Calculated properties

At the r2SCAN meta-GGA level, InGeTe3 (No. 162) shows a band edge's slope at 300 K (valence edge at a fixed lattice) of 0.16 meV/K, a band edge's zero point shift (valence edge at a fixed lattice) of 19 meV and a band edge's shift at 300 K (valence edge at a fixed lattice) of 56 meV.

According to r2SCAN meta-GGA, InAlN2 (Pmc21) has a band edge's slope at 300 K (valence edge at a fixed lattice) of 0.17 meV/K, a band edge's zero point shift (valence edge at a fixed lattice) of 120 meV and a band edge's shift at 300 K (valence edge at a fixed lattice) of 150 meV.

At the r2SCAN meta-GGA level, Hg3BeS4 (mercury beryllium sulfide) (No. 121) shows a band edge's slope at 300 K (valence edge at a fixed lattice) of 0.06 meV/K, a band edge's zero point shift (valence edge at a fixed lattice) of 44 meV and a band edge's shift at 300 K (valence edge at a fixed lattice) of 46 meV.

At the r2SCAN meta-GGA level, ordered Ga0.2Al0.8Sb (No. 44) shows a band edge's slope at 300 K (valence edge at a fixed lattice) of 0.17 meV/K, a band edge's zero point shift (valence edge at a fixed lattice) of 22 meV and a band edge's shift at 300 K (valence edge at a fixed lattice) of 59 meV.

At the r2SCAN meta-GGA level, zinc-blende Ge0.5Si0.5 shows a band edge's slope at 300 K (conduction edge at a fixed lattice) of -0.14 meV/K, a band edge's zero point shift (conduction edge at a fixed lattice) of -28 meV and a band edge's shift at 300 K (conduction edge at a fixed lattice) of -55 meV.

According to r2SCAN meta-GGA, BiMg2InO6 (bismuth magnesium indium oxide) (No. 146) has a band edge's slope at 300 K (valence edge at a fixed lattice) of 0.39 meV/K, a band edge's zero point shift (valence edge at a fixed lattice) of 251 meV and a band edge's shift at 300 K (valence edge at a fixed lattice) of 315 meV.

According to r2SCAN meta-GGA, Mg4Nb2O9 (magnesium niobium oxide) (No. 165) has a band edge's slope at 300 K (valence edge at a fixed lattice) of 0.47 meV/K, a band edge's zero point shift (valence edge at a fixed lattice) of 349 meV and a band edge's shift at 300 K (valence edge at a fixed lattice) of 415 meV.

According to r2SCAN meta-GGA, Tl2SiSe3 (No. 2) has a band edge's slope at 300 K (valence edge at a fixed lattice) of 0.27 meV/K, a band edge's zero point shift (valence edge at a fixed lattice) of 46 meV and a band edge's shift at 300 K (valence edge at a fixed lattice) of 111 meV.

At the r2SCAN meta-GGA level, wurtz-stannite copper zinc silicon sulfide shows a band edge's slope at 300 K (valence edge at a fixed lattice) of 0.03 meV/K, a band edge's zero point shift (valence edge at a fixed lattice) of 31 meV and a band edge's shift at 300 K (valence edge at a fixed lattice) of 33 meV.

At the r2SCAN meta-GGA level, hexagonal perovskite Ba5Ta4O15 shows a band edge's slope at 300 K (conduction edge at a fixed lattice) of -0.20 meV/K, a band edge's zero point shift (conduction edge at a fixed lattice) of -217 meV and a band edge's shift at 300 K (conduction edge at a fixed lattice) of -246 meV.

At the r2SCAN meta-GGA level, HfZr3O8 (P-1) shows a band edge's slope at 300 K (conduction edge at a fixed lattice) of -0.12 meV/K, a band edge's zero point shift (conduction edge at a fixed lattice) of -222 meV and a band edge's shift at 300 K (conduction edge at a fixed lattice) of -234 meV.

At the r2SCAN meta-GGA level, ordered AlSb0.5As0.5 (No. 115) shows a band edge's slope at 300 K (conduction edge at a fixed lattice) of -0.14 meV/K, a band edge's zero point shift (conduction edge at a fixed lattice) of -26 meV and a band edge's shift at 300 K (conduction edge at a fixed lattice) of -55 meV.

At the r2SCAN meta-GGA level, barium tetratitanate (No. 59) shows a band edge's slope at 300 K (valence edge at a fixed lattice) of 0.47 meV/K, a band edge's zero point shift (valence edge at a fixed lattice) of 362 meV and a band edge's shift at 300 K (valence edge at a fixed lattice) of 437 meV.

At the r2SCAN meta-GGA level, ordered Mg0.5Cd0.5Te (No. 31) shows a band edge's slope at 300 K (conduction edge at a fixed lattice) of -0.28 meV/K, a band edge's zero point shift (conduction edge at a fixed lattice) of -25 meV and a band edge's shift at 300 K (conduction edge at a fixed lattice) of -96 meV.

According to r2SCAN meta-GGA, Ba2TiO4 (P21/c) has a band edge's slope at 300 K (conduction edge at a fixed lattice) of -0.59 meV/K, a band edge's zero point shift (conduction edge at a fixed lattice) of -226 meV and a band edge's shift at 300 K (conduction edge at a fixed lattice) of -333 meV.